{"compound": "tetragonal Sc5Sb4S", "space_group": "I4/mmm", "method": "r²SCAN", "formation energy from the elements [eV/atom]": -1.29}
{"compound": "tetragonal Zr12PdIn3", "space_group": "P4/mmm", "method": "BLYP", "remark": "doubtful: it includes the strain energy of another functional's geometry", "formation energy from the elements [eV/atom]": -0.19}